DFT results

Q: What does HSE06 give for rhombohedral InCu$_{2}$Ba in R$\bar{3}$m, rhombohedral?
A: The elastic stiffness coefficient c$_{13}$ is 14.57 GPa, the elastic stiffness coefficient c$_{33}$ is 62.48 GPa, the elastic stiffness coefficient c$_{44}$ is 9.74 GPa, the Poisson's ratio from the Hill-averaged bulk and shear moduli is 0.309, the longitudinal sound velocity v$_{l}$ (polycrystalline) is 3.330 km/s and the transverse elastic wave velocity in the polycrystal is 1.749 km/s.

Task: estimate the PBEsol result for tetragonal SnBe$_{2}$SiP$_{4}$ in I$\bar{4}$, tetragonal.
Answer: elastic stiffness coefficient c$_{13}$ 58.09 GPa, elastic stiffness coefficient c$_{33}$ 143.8 GPa, elastic stiffness coefficient c$_{44}$ 71.23 GPa, Poisson's ratio from the Hill-averaged bulk and shear moduli 0.225, longitudinal sound velocity v$_{l}$ (polycrystalline) 7.030 km/s and transverse elastic wave velocity in the polycrystal 4.187 km/s